Calculated properties

monoclinic ZrTiTe4 (space group P2/m, monoclinic), +3.6% shear deformation between [010] and [100] by LDA (VWN) (remark: doubtful) → N(E) within ~0.2 eV of EF 0.381 states/eV per atom